Calculations on Ca1 Eu1 N4 Ti2 (space group Pmm2, No. 25) with r2SCAN+U yield a T_Curie of 24 K.
Calculations on RbSrZnF6 (space group Imma) with r2SCAN shifted to the HSE06 gap yield a n∞ of 1.70, a high-frequency dielectric constant of 2.88, an index of refraction at 589 nm of 1.99, a long-wavelength birefringence of 0.409, a birefringence at a wavelength of 589 nm of 0.764 and a direct optical absorption onset E_onset at 1 μm⁻¹ of 1.98 eV.
With r²SCAN, we obtain for Hf1 Pt1 Zn2 (space group Cmcm, No. 63) a resistivity–mean free path product along the worst axis of 15.0 ×10⁻¹⁶ Ω m².
With r²SCAN, we obtain for Ge1 Nb1 Rh1 (space group Pnma, No. 62) an elastic modulus c44 of 98.4 GPa, an elastic modulus c55 of 108 GPa and an elastic modulus c66 of 132 GPa.